Within transition-state theory on rev-vdW-DF2//r²SCAN+rVV10, the reaction HfCl4 → HfCl3* + Cl* at a full inhibitor layer of 1,2,4-triazole (bound by triazole → C2H3N3*; 2.7 per nm²) on clean W(110) (1.48 nm² slab cell, gas phase at 10 Pa) (remark: not checked against measurements; with estimated vibrations) is found to have an Arrhenius activation energy for reaction from the adsorbed state (250 °C) of 0.09 eV, a log10 of the forward rate constant from the adsorbed state (s⁻¹) at 250 °C of 12.2, a common logarithm of the rate coefficient for the reverse process (per second) at 250 °C of 8.3 and a log10(r$_{fwd}$ / s⁻¹) per site at 250 °C, reverse reaction neglected of 4.1.

Within transition-state theory on r²SCAN+rVV10, the reaction Ru(chd)(CO)3 → Ru(chd)(CO)2* + CO* (Ru(chd)(CO)3 = tricarbonyl(1,3-cyclohexadiene)ruthenium) at a full inhibitor layer of acetic acid (bound by AcOH → C2H3O2* + ½ H2; 5.6 per nm²), less one molecule per cell, on pristine TiN(100) (1.78 nm² slab cell, gas phase at 10 Pa) (remark: not checked against measurements; from a constrained structure, not a true saddle; with estimated vibrations) is found to have an Arrhenius activation energy for reaction from the adsorbed state (250 °C) of 1.47 eV, a log10(A / s⁻¹) for the reaction from the adsorbed state at 250 °C of 13.1, a log10 of the forward rate constant from the adsorbed state (s⁻¹) at 250 °C of -1.1 and a log10(r$_{fwd}$ / s⁻¹) per site at 250 °C, reverse reaction neglected of -4.5.

Within transition-state theory on r²SCAN+rVV10, the reaction [C6H13S]* + Hf(NMe2)4 → NMe2* + [C6H13S]Hf(NMe2)3 (Hf(NMe2)4 = tetrakis(dimethylamido)hafnium) at a full inhibitor layer of hexanethiol (bound by HexSH + OH* → C6H13S* + H2O; 4.2 per nm²), less one molecule per cell, on OH-terminated amorphous HfO$_2$ (6.7 OH nm⁻²) (1.19 nm² slab cell, gas phase at 10 Pa) (remark: not checked against measurements; from a constrained structure, not a true saddle; one patch of a glass that a learned potential made; the constraint may raise the top; with estimated vibrations) is found to have an Arrhenius activation energy for reaction from the adsorbed state (250 °C) of 1.08 eV, a log10(A / s⁻¹) for the reaction from the adsorbed state at 250 °C of 9.6, a log10 of the forward rate constant from the adsorbed state (s⁻¹) at 250 °C of -0.8 and a log10 of the reactive sticking probability at 250 °C of -13.5.

Within transition-state theory on rev-vdW-DF2//r²SCAN+rVV10, the reaction O-H* + SnCl4 → O-SnCl3* + HCl on OH-terminated amorphous Al$_2$O$_3$ (7.2 OH nm⁻²) (1.11 nm² slab cell, gas phase at 10 Pa) (remark: this method missed its lab check on sticking probabilities; one patch of a glass that a learned potential made; other bonds change too; the products lie above the transition state; the slab has a lower form) is found to have an Arrhenius activation energy for reaction from the adsorbed state (250 °C) of 0.47 eV, a log10 of the forward rate constant from the adsorbed state (s⁻¹) at 250 °C of 7.0 and a log10 of the reactive sticking probability at 250 °C of -0.8.

Within transition-state theory on ωB97M-V//r²SCAN+rVV10, the reaction O-H* + Ru(EtCp)2 → O-Ru(EtCp)* + EtCpH (Ru(EtCp)2 = bis(ethylcyclopentadienyl)ruthenium) at a full inhibitor layer of trimethoxy(phenyl)silane (bound by SiPh(OMe)3 + H* → SiC8H11O2* + CH4O; 2.1 per nm²) on OH-terminated amorphous SiO$_2$ (4.1 OH nm⁻²) (1.45 nm² slab cell, gas phase at 10 Pa) (remark: not checked against measurements; one patch of a glass that a learned potential made; the slab has a lower form; with estimated vibrations) is found to have an Arrhenius activation energy for reaction from the adsorbed state (250 °C) of 3.03 eV, a log10 of the forward rate constant from the adsorbed state (s⁻¹) at 250 °C of -18.1, a common logarithm of the rate coefficient for the reverse process (per second) at 250 °C of 4.2, an E$_A$ (Arrhenius) for volatile product desorption at 250 °C of 0.50 eV, a log10(k$_{des}$/s⁻¹) of the gaseous product at 250 °C of 12.9 and a log10 of the reactive sticking probability at 250 °C of -29.0.

Within transition-state theory on optB88-vdW//r²SCAN+rVV10, the reaction N-H* + Ru(acac)3 → N-Ru(acac)2* + Hacac (Ru(acac)3 = tris(acetylacetonato)ruthenium) at a full inhibitor layer of acetic acid (bound by AcOH + NH2* → C2H3O2* + NH3; 4.3 per nm²) on NH$_2$/NH-terminated amorphous Si$_3$N$_4$ (4.3 NH$_2$/nm², 4.3 NH/nm²) (1.16 nm² slab cell, gas phase at 10 Pa) (remark: not checked against measurements; crowded by its periodic images; from a constrained structure, not a true saddle; its edge-sharing tetrahedra may be unusually reactive; one patch of a glass that a learned potential made; the slab has a lower form; with estimated vibrations) is found to have an Arrhenius activation energy for reaction from the adsorbed state (250 °C) of 3.84 eV and a log10 of the forward rate constant from the adsorbed state (s⁻¹) at 250 °C of -25.4.

Within transition-state theory on rev-vdW-DF2//r²SCAN+rVV10, the reaction Ru(tmm)(CO)3 → C7H5O3Ru* + H* (by C-H scission; Ru(tmm)(CO)3 = tricarbonyl(trimethylenemethane)ruthenium) at a full inhibitor layer of acetic acid (bound by AcOH → C2H3O* + O* + ½ H2; 3.9 per nm²) on bare Mo(110) (1.54 nm² cell, gas at 10 Pa) (remark: not checked against measurements; an unconfirmed saddle; the inhibitors move aside, over an unknown barrier; with estimated vibrations) is found to have an Arrhenius activation energy for reaction from the adsorbed state (250 °C) of 0.32 eV, a log10 of the forward rate constant from the adsorbed state (s⁻¹) at 250 °C of 7.5, a common logarithm of the rate coefficient for the reverse process (per second) at 250 °C of 10.4 and a log10 of the reactive sticking probability at 250 °C of -7.4.

The reaction Ru(cymene)(chd) → C16H21Ru* + H* (by C-H scission; Ru(cymene)(chd) = (1,3-cyclohexadiene)(p-cymene)ruthenium) on clean Ru(0001) (1.01 nm² slab cell, gas phase at 10 Pa) was studied in transition-state theory on optB88-vdW//r²SCAN+rVV10 (remark: r2SCAN+rVV10 missed its lab check on sticking probabilities; a higher saddle may lie on the way; crowded by its periodic images; the adsorbed molecule has a nearly broken bond; with estimated vibrations), where its Arrhenius activation energy for reaction from the adsorbed state (250 °C) equals 0.86 eV and its log10 of the forward rate constant from the adsorbed state (s⁻¹) at 250 °C equals 4.4.

Within transition-state theory on ωB97M-V//r²SCAN+rVV10, the reaction O-H* + HfCl4 → O-HfCl3* + HCl at a full inhibitor layer of (dimethylamino)trimethylsilane (bound by SiMe3(NMe2) + H* → SiC3H9* + C2H7N; 3.4 per nm²) on OH-terminated amorphous InGaZnO$_4$ (6.9 OH nm⁻²) (1.16 nm² slab cell, gas phase at 10 Pa) (remark: not checked against measurements; from a constrained structure, not a true saddle; one patch of a glass that a learned potential made; the slab has a lower form; the true top may be higher; with estimated vibrations) is found to have an Arrhenius activation energy for reaction from the adsorbed state (250 °C) of 1.51 eV, a log10 of the forward rate constant from the adsorbed state (s⁻¹) at 250 °C of -4.0 and a log10 of the reactive sticking probability at 250 °C of -17.4.

The reaction Ru(EtCp)2 → C14H17Ru* + H* (by C-H scission; Ru(EtCp)2 = bis(ethylcyclopentadienyl)ruthenium) at a full inhibitor layer of pivalic acid (bound by tBuCOOH → C5H9O2* + ½ H2; 3.4 per nm²) on clean Cu(111) (1.48 nm² slab cell, gas phase at 10 Pa) was studied in transition-state theory on r²SCAN+rVV10 (remark: not checked against measurements; an unconfirmed saddle; the inhibitors move aside, over an unknown barrier; with estimated vibrations), where its Arrhenius activation energy for reaction from the adsorbed state (250 °C) equals 1.83 eV, its log10(A / s⁻¹) for the reaction from the adsorbed state at 250 °C equals 13.9, its log10 of the forward rate constant from the adsorbed state (s⁻¹) at 250 °C equals -3.8, its common logarithm of the rate coefficient for the reverse process (per second) at 250 °C equals 9.9 and its log10 of the reactive sticking probability at 250 °C equals -17.8.